hydroxylated ZrO₂(1̄11) in the monoclinic phase, with 4.5 bridging OH/nm², reaction [C6H5N]H* + Ru(EtCp)2 → [C6H5N]Ru(EtCp)* + EtCpH (Ru(EtCp)2 = bis(ethylcyclopentadienyl)ruthenium) at a full inhibitor layer of aniline (bound by aniline + OH* → C6H6N* + H2O; 2.3 per nm²), less one molecule per cell,, 1.33 nm² cell | r2SCAN+rVV10 | transition-state Bader charge of the reacting N atom: -1.26 e | transition-state Bader charge of the reacting H atom: 0.28 e | transition-state Bader charge of the reacting Ru atom: 0.78 e | transition-state Bader charge of the reacting C atom: -0.15 e